Crystal; Symmetry; Case; Method; Remark; Result; experiment
CdTiCl6; -; ultrathin sheet, +1.6% biaxial strain in its plane; hybrid DFT (HSE06); -; electron affinity 5.40 eV; -
AuAg3In; R3m; +1.5% biaxial strain in the (0001) plane, other dimensions held; rSCAN; doubtful; density of states within about 0.2 eV of the Fermi level 0.316 states/eV per atom; -
Ag5AuSn2; Amm2; -; DFT (PBE); -; volume 19.6 Å³ per atom; -
ordered GeS0.5Te0.25Se0.25; Pm; -; hybrid DFT (HSE06); -; calculated smallest direct gap 1.291 eV; -
TiMoAl4; Amm2; -; DFT (r2SCAN); -; energy of formation -0.34 eV per atom; -
Mo2N; I41/amd; +1.5% uniaxial strain along [100], other dimensions held; DFT (PBEsol); -; calculated band gap 0.00 eV; unstrained Mo2N (phase not stated): band gap = 0 eV (a metal, no gap)
VOS; Cmmm; at 8 GPa; DFT (r2SCAN); -; net moment 0.33 μB per atom; -
Hf3P2S3; P-62m; +0.5% biaxial strain in the (0001) plane; DFT (PBE); -; strain normal to the (0001) plane -0.251 %; -
In3P2As; P3m1; -; DFT (PBEsol); -; volume 26.3 Å³ per atom; -
HfSSe; C2/m; -; PBE+D3(BJ); -; calculated smallest direct gap 0.658 eV; -
Sr3SbCl3; Pm-3m; -; RPBE+D3; -; hole mass (harmonic mean over directions) 0.335 m_e; -
BiCu3S3; R-3; -; DFT (PBEsol); -; "density 6.549 g/cm³; mean distance to the nearest neighbour 2.386 Å; lattice constant a 6.656 Å; lattice constant c 19.66 Å; mean distance from the Bi site to its 6 nearest neighbours 2.831 Å"; BiCu3S3 (wittichenite, P212121): density = 6.19 g/cm³ (calculated from X-ray cell)
trigonal BaSi2; -; -3% biaxial strain in the (0001) plane; DFT (r2SCAN); -; "density of states within about 0.2 eV of the Fermi level 0.254 states/eV per atom; mean Fermi velocity 5.814 10⁵ m/s; energy relative to the unstrained cell 21.59 meV/atom; mean in-plane stress, positive in tension -4.698 GPa"; -
B3AsSb2; P3m1; -; DFT (PBEsol); -; energy of formation 0.29 eV per atom; -
ordered AlP0.75As0.25; P-4m2; -; DFT (PBE); -; "lowest optical phonon at the zone centre (negative if imaginary) 96.31 cm⁻¹; mean electronic relative permittivity 8.467; long-wavelength refractive index (mean over directions) 2.910"; -
Mg3Hf2O7; Cmc21; +4.5% biaxial strain in the (001) plane; DFT (r2SCAN); -; "longest distance from Hf to its first shell of neighbours 2.153 Å; strain normal to the (001) plane -3.940 %"; -